glassy Ga2O3, O atom (bonded to 3 Ga at 1.80 to 1.95 Å), melt-quench model no. 7, without defects / HSE06 on r²SCAN geometries (remark: such values missed their lab check; a learned potential made the glass; the sign means little, as η is near 1) / nuclear quadrupole coupling constant C_Q of ¹⁷O: 4.95 MHz
non-crystalline In-Ga oxide of metal composition In:Ga = 1:2, O atom (bonded to 1 In and 2 Ga; 3.14 Å from the defect) at an O vacancy holding one H (charge -1; as H on metal; the missing O was bonded to 1 In and 3 Ga; nearest metals Ga at 1.4 Å, Ga at 2.0 Å, Ga at 2.3 Å, In at 3.1 Å and Ga at 3.3 Å) / HSE06 on r²SCAN geometries (remark: such values missed their lab check; a learned potential made the glass; metals trap two of the electrons, and in HSE06 such forms are almost never as stable as charge +1) / nuclear quadrupole coupling constant C_Q of ¹⁷O: -3.92 MHz
amorphous 2:1:1 indium-gallium-zinc oxide, O atom (bonded to 1 In, 2 Ga and 1 Zn; 2.76 Å from the defect) at an O vacancy holding one H (charge -1; as H on metal; the missing O was bonded to 2 In and 1 Ga; nearest metals In at 2.0 Å, In at 2.1 Å, Ga at 2.1 Å, Zn at 2.7 Å and Zn at 3.2 Å) / HSE06 on r²SCAN geometries (remark: such values missed their lab check; a learned potential made the glass; it may ionize in a larger cell; metals trap two of the electrons, and in HSE06 such forms are almost never as stable as charge +1) / nuclear quadrupole coupling constant C_Q of ¹⁷O: -2.74 MHz
amorphous 2:1:2 indium-gallium-zinc oxide, O atom (bonded to 3 In and 1 Zn at 2.01 to 2.28 Å), melt-quench model no. 6, without defects / HSE06 on r²SCAN geometries (remark: such values missed their lab check; a learned potential made the glass) / nuclear quadrupole coupling constant C_Q of ¹⁷O: 2.71 MHz